DFT results

r2SCAN+rVV10 run on tetragonal ScMn2Si2 in I4/mmm, No. 139 finished: mean atomic volume = 14.6 Å³/atom
r2SCAN+rVV10 run on orthorhombic RbAgSnBi2 in Pnma, No. 62 finished: computed VBM–CBM gap = 0.00 eV